DFT results

We ran LDA against the same mixture on HgB<sub>2</sub>S<sub>4</sub> (I-4) (compare: mixture) and found that its LDA energy relative to the mixture of competing phases is -43 meV per atom.
We ran LDA against the same mixture on Ru<sub>8</sub>B<sub>7</sub>P (Amm2) (compare: mixture) and found that its LDA energy relative to the mixture of competing phases is 31 meV per atom.
We ran LDA against the same mixture on MgCo<sub>2</sub>NiC (P4/mmm) (compare: mixture) and found that its LDA energy relative to the mixture of competing phases is -95 meV per atom.
We ran LDA against the same mixture on Sn<sub>9</sub>Si<sub>16</sub>O<sub>30</sub>S<sub>20</sub> (C2) (compare: mixture) and found that its LDA energy relative to the mixture of competing phases is 38 meV per atom.
We ran LDA against the same mixture on Na<sub>13</sub>Ca<sub>2</sub>U<sub>2</sub>P<sub>3</sub> (R-3m) (compare: mixture) and found that its LDA energy relative to the mixture of competing phases is 58 meV per atom.
We ran LDA against the same mixture on K<sub>2</sub>NaIF<sub>2</sub> (P4/mmm) (compare: mixture) and found that its LDA energy relative to the mixture of competing phases is 17 meV per atom.
We ran LDA against the same mixture on Sr3Sc2Si3O12 (Ia-3d) (compare: mixture) and found that its LDA energy relative to the mixture of competing phases is -19 meV per atom.
We ran LDA against the same mixture on K<sub>2</sub>BaSiO<sub>4</sub> (I4/mcm) (compare: mixture) and found that its LDA energy relative to the mixture of competing phases is 45 meV per atom.
When SrCuAs (P63/mmc) (compare: mixture) is calculated with LDA against the same mixture, the LDA energy relative to the mixture of competing phases is -95 meV per atom.
We ran LDA against the same mixture on Sr<sub>2</sub>ThO<sub>4</sub> (Pbam) (compare: mixture) and found that its LDA energy relative to the mixture of competing phases is 48 meV per atom.
When RbBiTi<sub>2</sub>O<sub>6</sub> (R3m) (compare: mixture) is calculated with LDA against the same mixture, the LDA energy relative to the mixture of competing phases is 40 meV per atom.
When ZrTi2Si6 (Cmcm) (compare: mixture) is calculated with LDA against the same mixture, the LDA energy relative to the mixture of competing phases is 15 meV per atom.